Calculated properties

With r2SCAN+D4, we obtain for AuNaRbAs (space group Ama2) a CBM effective mass of 0.38 m_e.
With DFT (LDA), we obtain for GaAlSb2 (space group Pmm2) a CBM effective mass of 0.03 m_e.
Calculations on Sc2Si4O11 (space group P-1) with rVV10 yield a CBM effective mass of 1.04 m_e.
With AM05, we obtain for InBiSrBaS5 (space group Cmc21) a CBM effective mass of 0.29 m_e.
Calculations on Cu2TeI2Br4 (space group P-1) with r2SCAN+D3(BJ) (remark: doubtful) yield a CBM effective mass of 0.68 m_e.
With HISS, we obtain for AlIn3P3Sb (space group R3m) a CBM effective mass of 0.17 m_e.
With OFR2, we obtain for YNa3O3 (space group Pm-3m) a CBM effective mass of 0.37 m_e.
With mBJ, we obtain for BiAl2SbO8 (space group Cmmm) a CBM effective mass of 0.30 m_e.
Calculations on Nb2InAlO8 (space group P2) with HISS yield a CBM effective mass of 1.45 m_e.
Calculations on Ga6P3Sb2As (space group Cm) with DFT-PBEsol (remark: doubtful: the gap is so narrow that the bands may be inverted) yield a CBM effective mass of 0.22 m_e.
Calculations on Ga5PSb4 (space group I-4) with DFT (LDA) yield a CBM effective mass of 0.03 m_e.
With DFT-PBEsol, we obtain for CuYCaS3 (space group C2/m) a CBM effective mass of 0.37 m_e.